When an O atom (neighbours Ga at 1.85 Å (which has 4 O), In at 2.09 Å (5 O), In at 2.23 Å (5 O); 2.83 Å from the defect) at an O vacancy (charge +2; the missing O was bonded to 3 In and 1 Ga; nearest metals In at 2.2 Å, Ga at 2.2 Å, In at 2.4 Å, In at 2.9 Å and Zn at 3.5 Å) in a-InGaZnO4 (1 eV smearing, energy calibration from the experimental ZnO peak position) is calculated with LAK with a full core hole on r2SCAN geometries (remark: not checked against measurements; a learned potential made the glass), the peak cross-section of the O K-edge absorption (1st of 4 peaks) is 0.95 Mb, the peak cross-section of the O K-edge absorption (2nd of 4 peaks) is 0.83 Mb, the peak cross-section of the O K-edge absorption (3rd of 4 peaks) is 0.65 Mb and the peak cross-section of the O K-edge absorption (4th of 4 peaks) is 0.33 Mb.